DFT results

NbIrP [P-62m], 193Ir Mössbauer spectrum by DFT (r2SCAN) -> quadrupole splitting ΔEQ of Ir -2.22 mm/s, principal EFG component Vzz at the Ir site -14.3 ×10²¹ V/m², Ir quadrupolar asymmetry parameter ηQ 0.21
MgIrGe₂ (magnesium iridium germanide) [Cmcm], 193Ir Mössbauer spectrum by DFT (r2SCAN) -> quadrupole splitting ΔEQ of Ir -1.04 mm/s, principal EFG component Vzz at the Ir site -6.57 ×10²¹ V/m², Ir quadrupolar asymmetry parameter ηQ 0.41
Mg₂Ir₆B (magnesium iridium boride) [Fm-3m], 193Ir Mössbauer spectrum by DFT (r2SCAN) -> quadrupole splitting ΔEQ of Ir -2.86 mm/s, principal EFG component Vzz at the Ir site -18.6 ×10²¹ V/m², Ir quadrupolar asymmetry parameter ηQ 0.00
Ba2Au2Sn3 [Cmcm], 197Au Mössbauer spectrum by DFT (r2SCAN) -> quadrupole splitting ΔEQ of Au -1.35 mm/s, principal EFG component Vzz at the Au site -11.1 ×10²¹ V/m², Au quadrupolar asymmetry parameter ηQ 0.95
V₄AuGaN₂ (vanadium gold gallium nitride) [P-6m2], 197Au Mössbauer spectrum by DFT (r2SCAN) -> quadrupole splitting ΔEQ of Au -1.95 mm/s, principal EFG component Vzz at the Au site -18.4 ×10²¹ V/m², Au quadrupolar asymmetry parameter ηQ 0.00
Sr-Mg-Au compound SrMg₁₁Au [C2/m], 197Au Mössbauer spectrum by DFT (r2SCAN) -> quadrupole splitting ΔEQ of Au -0.26 mm/s, principal EFG component Vzz at the Au site -2.47 ×10²¹ V/m², Au quadrupolar asymmetry parameter ηQ 0.16
V-Mn-Ir compound V₆Mn₅Ir [Immm], 193Ir Mössbauer spectrum by DFT (r2SCAN) -> quadrupole splitting ΔEQ of Ir -0.33 mm/s, principal EFG component Vzz at the Ir site -1.87 ×10²¹ V/m², Ir quadrupolar asymmetry parameter ηQ 0.95
AuRh₅Se₈ (gold rhodium selenide) [F-43m], 197Au Mössbauer spectrum by DFT (r2SCAN) -> quadrupole splitting ΔEQ of Au 0.02 mm/s
Cs4AuIBr2 [P2/m], 197Au Mössbauer spectrum by r²SCAN+rVV10 -> quadrupole splitting ΔEQ of Au 0.12 mm/s, principal EFG component Vzz at the Au site 1.00 ×10²¹ V/m², Au quadrupolar asymmetry parameter ηQ 0.80
Y₆IrBr₁₀ (yttrium iridium bromide) [P-1], 193Ir Mössbauer spectrum by r²SCAN+rVV10 -> quadrupole splitting ΔEQ of Ir 7.85 mm/s, principal EFG component Vzz at the Ir site 50.8 ×10²¹ V/m², Ir quadrupolar asymmetry parameter ηQ 0.08
Ni-Rh-Ir compound Ni₃RhIr₂ [Fddd], 193Ir Mössbauer spectrum by DFT (r2SCAN) -> quadrupole splitting ΔEQ of Ir 0.11 mm/s, principal EFG component Vzz at the Ir site 0.63 ×10²¹ V/m², Ir quadrupolar asymmetry parameter ηQ 0.97
Au (gold) [R-3m], 197Au Mössbauer spectrum by DFT (r2SCAN) -> quadrupole splitting ΔEQ of Au 0.12 mm/s
La-Au-Ga compound LaAuGa [P-6m2], 197Au Mössbauer spectrum by DFT (r2SCAN) -> quadrupole splitting ΔEQ of Au 5.65 mm/s, principal EFG component Vzz at the Au site 53.3 ×10²¹ V/m², Au quadrupolar asymmetry parameter ηQ 0.00
Ir-Cu-Zn compound Ir₂CuZn₃ [Cmmm], 193Ir Mössbauer spectrum by DFT (r2SCAN) -> quadrupole splitting ΔEQ of Ir 0.20 mm/s, principal EFG component Vzz at the Ir site 1.23 ×10²¹ V/m², Ir quadrupolar asymmetry parameter ηQ 0.50
Ba-Pt-Ag-Au compound Ba₆Pt₂AgAu [R3], 197Au Mössbauer spectrum by DFT (r2SCAN) -> quadrupole splitting ΔEQ of Au -0.38 mm/s, principal EFG component Vzz at the Au site -3.56 ×10²¹ V/m², Au quadrupolar asymmetry parameter ηQ 0.00
BaLaAuSe3 [P21/m], 197Au Mössbauer spectrum by r²SCAN+rVV10 -> quadrupole splitting ΔEQ of Au 1.16 mm/s, principal EFG component Vzz at the Au site 10.8 ×10²¹ V/m², Au quadrupolar asymmetry parameter ηQ 0.20
La-Sc-Au compound LaScAu [P4/nmm], 197Au Mössbauer spectrum by DFT (r2SCAN) -> quadrupole splitting ΔEQ of Au 1.26 mm/s, principal EFG component Vzz at the Au site 11.9 ×10²¹ V/m², Au quadrupolar asymmetry parameter ηQ 0.00
Mg-Au-Sn compound Mg₇Au₂Sn [I4/mmm], 197Au Mössbauer spectrum by DFT (r2SCAN) -> quadrupole splitting ΔEQ of Au 0.05 mm/s, principal EFG component Vzz at the Au site 0.50 ×10²¹ V/m², Au quadrupolar asymmetry parameter ηQ 0.00
Hf-Rh-Ir compound Hf₂RhIr [Cmcm], 193Ir Mössbauer spectrum by DFT (r2SCAN) -> quadrupole splitting ΔEQ of Ir 3.50 mm/s, principal EFG component Vzz at the Ir site 22.1 ×10²¹ V/m², Ir quadrupolar asymmetry parameter ηQ 0.39
Ni₃Ir₂B₂ (nickel iridium boride) [C2/m], 193Ir Mössbauer spectrum by DFT (r2SCAN) -> quadrupole splitting ΔEQ of Ir 1.31 mm/s, principal EFG component Vzz at the Ir site 8.02 ×10²¹ V/m², Ir quadrupolar asymmetry parameter ηQ 0.60
Sc4IrCu2Ga [R-3m], 193Ir Mössbauer spectrum by DFT (r2SCAN) -> quadrupole splitting ΔEQ of Ir -0.14 mm/s
irarsite (IrAsS) [P2₁3], 193Ir Mössbauer spectrum by DFT (r2SCAN) -> quadrupole splitting ΔEQ of Ir -0.88 mm/s, principal EFG component Vzz at the Ir site -5.72 ×10²¹ V/m², Ir quadrupolar asymmetry parameter ηQ 0.00
Fe₂IrB (iron iridium boride) [Cmcm], 193Ir Mössbauer spectrum by DFT (r2SCAN) -> quadrupole splitting ΔEQ of Ir -0.55 mm/s, principal EFG component Vzz at the Ir site -3.31 ×10²¹ V/m², Ir quadrupolar asymmetry parameter ηQ 0.65
CuAuBr₄ (copper gold bromide) [C2/c], 197Au Mössbauer spectrum by r²SCAN+rVV10 -> quadrupole splitting ΔEQ of Au -0.45 mm/s, principal EFG component Vzz at the Au site -3.72 ×10²¹ V/m², Au quadrupolar asymmetry parameter ηQ 0.91
Ag4Au2Sn [C2/m], 197Au Mössbauer spectrum by DFT (r2SCAN) -> quadrupole splitting ΔEQ of Au -1.14 mm/s, principal EFG component Vzz at the Au site -10.5 ×10²¹ V/m², Au quadrupolar asymmetry parameter ηQ 0.36
V-Ni-Ir compound VNiIr₂ [P4/mmm], 193Ir Mössbauer spectrum by DFT (r2SCAN) -> quadrupole splitting ΔEQ of Ir 1.98 mm/s, principal EFG component Vzz at the Ir site 12.8 ×10²¹ V/m², Ir quadrupolar asymmetry parameter ηQ 0.06
La-Ni-Au compound La₃Ni₈Au [R3m], 197Au Mössbauer spectrum by DFT (r2SCAN) -> quadrupole splitting ΔEQ of Au -0.25 mm/s, principal EFG component Vzz at the Au site -2.33 ×10²¹ V/m², Au quadrupolar asymmetry parameter ηQ 0.00
SrCaIr2Si2 [P4mm], 193Ir Mössbauer spectrum by DFT (r2SCAN) -> quadrupole splitting ΔEQ of Ir 1.02 mm/s, principal EFG component Vzz at the Ir site 6.50 ×10²¹ V/m², Ir quadrupolar asymmetry parameter ηQ 0.36
IrSF [R3m], 193Ir Mössbauer spectrum by r²SCAN+rVV10 -> quadrupole splitting ΔEQ of Ir -0.35 mm/s, principal EFG component Vzz at the Ir site -2.27 ×10²¹ V/m², Ir quadrupolar asymmetry parameter ηQ 0.00
C₁₄H₁₃AuClN₃ [P-1], 197Au Mössbauer spectrum by r²SCAN+rVV10 -> quadrupole splitting ΔEQ of Au -6.90 mm/s, principal EFG component Vzz at the Au site -65.0 ×10²¹ V/m², Au quadrupolar asymmetry parameter ηQ 0.08
AuBrF2 [Pnna], 197Au Mössbauer spectrum by r²SCAN+rVV10 -> quadrupole splitting ΔEQ of Au -0.90 mm/s, principal EFG component Vzz at the Au site -8.49 ×10²¹ V/m², Au quadrupolar asymmetry parameter ηQ 0.07
Ta-Co-Ir compound TaCoIr [P6₃/mmc], 193Ir Mössbauer spectrum by DFT (r2SCAN) -> quadrupole splitting ΔEQ of Ir -2.03 mm/s, principal EFG component Vzz at the Ir site -13.2 ×10²¹ V/m², Ir quadrupolar asymmetry parameter ηQ 0.00